Simulation summary

crystal & case & functional & remark & highest occupied level of the slab relative to the vacuum level before the reaction [eV] & slab LUMO energy relative to vacuum before the reaction step [eV] \\
\hline
bare, siloxane-bridged (0001) surface of α-quartz SiO$_2$ & reaction AlMe3 → AlMe2* + Me* (dissociative adsorption), A$_{cell}$ = 1.44 nm² & r2SCAN+rVV10 & one edge is a state of the slab's back & -8.78 & -2.26 \\